Simulation summary

crystal & space group & system & theory & remark & result \\
\hline
Ge interstitial in a-Si2N2O & - & charge state q = +2, lowest-energy site per supercell, averaged over supercells & r2SCAN meta-GGA & this method missed its lab check; a learned potential made the glass; the guest binds to a flaw of the glass in some cells & shortest interatomic distance from Ge 1.91 Å \\
Si (silicon) & Fd-3m, no. 227 & Ge interstitial at the perfect 60° dislocation, Burgers vector 1/2⟨110⟩, line along ⟨110⟩, glide plane (111), core structure: glide set, with a 5/7 ring and its core atoms paired along the line, one defect per 15.4 Å of line & r2SCAN meta-GGA & - & nearest-neighbor distance of Ge at the dislocation core, charge state 0 2.39 Å; q_Löwdin(Ge) at the dislocation core, defect charge q = 0 -0.13 e; distance of the lowest-energy site from the dislocation core centre, charge state 0 1.3 Å; excess Voronoi volume of its most stable site in the clean dislocation core, for charge state 0 2.4 % \\